Crystal; Symmetry; System; Method; Remark; Result
C5W6; C2/m; -; PET-OMAD-S (machine-learned potential); -; "GH 188.1 GPa; modulus of elasticity (Hill average) 482.2 GPa; VRH Poisson's ratio 0.282; longitudinal sound velocity vl (polycrystalline) 6.155 km/s; speed of sound (shear waves, polycrystal) 3.393 km/s; θD from elastic constants 510.1 K"
L10 PdAu; P4/mmm; -; WC; doubtful: the average over energy may be far from the value at the Fermi level itself, and can even change the other way; DOS near EF (about ±0.4 eV) 0.719 states/eV per atom
Mg3FeSi2O8; Pmc21; +2% biaxial strain in the (001) plane; DFT (PBEsol); -; calculated band-gap energy 0.20 eV
B2CrO6Sn; P-1; -; r2SCAN meta-GGA; -; magnetization M 0.00 μB/atom
SSeSnZn; -; ultrathin sheet, +2% in-plane uniaxial strain perpendicular to the shortest lattice vector; DFT (PBEsol); doubtful; VBM depth below vacuum 4.98 eV
ordered PbSe0.5Te0.5; P4/mmm; uniaxial [110] strain of +1.5%; DFT (PBE); doubtful: the gap is so narrow that the bands may be inverted; effective mass of electrons 0.14 mₑ
BiCrS2Br2; Pmm2; +3.6% uniaxial strain along [010], other dimensions held; vdW-DF2; -; "DOS near EF (about ±0.2 eV) 0.258 states/eV per atom; spin polarization P close to the Fermi level 98.29 %; largest local magnetic moment (spin contribution) 3.231 Bohr magnetons"
MgNi; Pm-3m; -; DFT (PBE); -; volume 14.2 Å³/atom
Zn2STe; R3m; -1.6% biaxial strain in the (0001) plane; PBE+D3; without LO-TO splitting; maximum zone-center phonon frequency (no LO-TO splitting) 303 cm^-1
AgCdO2; R-3m; -; DFT (PBEsol); -; "DOS near EF (about ±0.2 eV) 0.762 states/eV per atom; ⟨vF⟩ 3.663 10⁵ m/s"
N8Nb7Ti; P2/m; -; DFT (PBE); doubtful: it includes the strain energy of another functional's geometry; formation energy -1.09 eV/atom
Al5Ga3Se4Te4; -; ultrathin sheet; DFT (PBE); doubtful; electron affinity 3.75 eV